Calculated properties

Compound	Case	Theory	Remark	Result
cubic boron nitride	B_{N} defect, charge +3, spin 1/2, about C1 symmetry, nucleus: B with 3 N at 1.48 to 1.60 Å and 1 B at 1.67 Å, 1.67 Å from the atom with the most spin	PBEsol on HSE06 geometries	this charge is never the stable one; the sign means little, as η is near 1	quadrupole coupling eQVzz/h of ¹¹B 1.59 MHz
α-quartz silicon(IV) oxide	Hf_{Si}–B_{Si} complex, charge 0, spin 1/2, about C1 symmetry, nucleus: B with 4 O at 1.40 to 1.49 Å, part of the defect, 1.48 Å from the atom with the most spin	HSE06	-	quadrupole coupling eQVzz/h of ¹¹B 1.10 MHz; field-gradient asymmetry η 0.56; net spin on the atom (in its Voronoi cell) -0.015 electrons; net s spin on the atom (in its PAW sphere) -0.005 electrons; net p spin on the atom (in its PAW sphere) -0.011 electrons
MgO (magnesium monoxide)	Ga_{Mg}–B_{Mg} complex, charge +1, spin 1/2, about Cs symmetry, nucleus: B with 3 O at 1.53 Å and 3 Mg at 2.53 Å, part of the defect and with the most spin	HSE06	this charge is never the stable one	quadrupole coupling eQVzz/h of ¹¹B -1.44 MHz; field-gradient asymmetry η 0.05; net spin on the atom (in its Voronoi cell) 0.656 electrons; net s spin on the atom (in its PAW sphere) 0.128 electrons; net p spin on the atom (in its PAW sphere) 0.275 electrons